First-principles data

orthorhombic AlSb (aluminum antimonide) (space group Cmc2$_1$, No. 36), tellurium substituting for antimony, 6.25% Te doping, +0.5% biaxial strain in the (11-20) plane
functional: rev-vdW-DF2
calculated widest gap near the Fermi level: 0.850 eV
calculated gap between filled and empty levels: 0.000 eV
measured: undoped AlSb (zincblende, F-43m): band gap = 1.6 eV (0 K)